Calculated properties

Q: What does r2SCAN+SOC give for MoSi4W [Cmmm, orthorhombic]?
A: The mean atomic volume is 13.4 A^3/atom.

Task: estimate the hybrid DFT (HSE06) result for Y2Cu2Te [P-6m2].
Answer: mean atomic volume 23.4 A^3/atom